First-principles data

intermetallic LaY2In (space group Pmm2) by HSE06 (remark: doubtful: it includes the strain energy of another functional's geometry) => E_f -0.26 eV atom⁻¹
intermetallic TaAlCu4 (space group F-43m) by PET-OMat-S (machine-learned potential) => E_f 0.05 eV atom⁻¹
CsKLi2ZrS4 (space group P2) by PET-OMAD-S (machine-learned potential) (remark: doubtful: the cell is unstable against strain in DFT) => shear modulus (VRH average) 8.75 GPa, Hill-averaged Young's modulus 22.27 GPa, Hill-averaged Poisson ratio 0.273, longitudinal sound speed in the polycrystalline material 3.165 km s⁻¹, shear sound speed (polycrystalline) 1.769 km s⁻¹, Debye characteristic temperature from elastic data 196.0 K
intermetallic CrPb4 (space group Im-3m) by PBEsol (remark: not the ground state) => near-Fermi-level density of states (DOS, window half-width ≈ 0.2 eV) 0.638 states/eV per atom, spin polarization near the Fermi level 50.57 %, shear modulus (VRH average) 15.67 GPa, Hill-averaged Young's modulus 42.33 GPa, elastic stiffness constant C11 85.47 GPa, elastic stiffness constant C12 28.25 GPa
GaSeCl (space group P21/m) by BEEF-vdW => minimum optical phonon frequency ω_min at the Γ point (imaginary modes negative) 48.34 1/cm
Ge2SnTe4 (space group C2/m) by r2SCAN => E_f -0.06 eV atom⁻¹
In3BP4 (space group P-4m2) by PBEsol (remark: doubtful: the gap is so narrow that the bands may be inverted) => hole effective mass (harmonic mean over directions) 0.143 mₑ
hafnium sulfide (HfS2) (space group Fd-3m) by PET-MAD-S 1.6+D3(BJ) (machine-learned potential) => energy relative to the 1T phase 6.92 meV per atom
Cu2HgGeSSe3 (space group Cm) by PET-MAD-S 1.6 (machine-learned potential) => shear modulus (VRH average) 23.89 GPa, Hill-averaged Young's modulus 63.32 GPa, Hill-averaged Poisson ratio 0.325, longitudinal sound speed in the polycrystalline material 3.854 km s⁻¹, shear sound speed (polycrystalline) 1.962 km s⁻¹, Debye characteristic temperature from elastic data 232.3 K
strontium lanthanum iron carbide (Sr3LaFe4C4) (space group I4mm) by HSE06 => near-Fermi-level density of states (DOS, window half-width ≈ 0.4 eV) 0.388 states/eV per atom
ordered CoSn1.5Si0.5 (space group Pn-3m) by PET-OMAD-S (machine-learned potential) => atomic volume 17.4 Å^3/atom
YScInGaN4 (space group Pm) by HSE06 (remark: doubtful: it includes the strain energy of another functional's geometry) => excess enthalpy over a mechanical mixture of Amm2 Sc2InGaN4 and Amm2 Y2InGaN4 13.14 meV per atom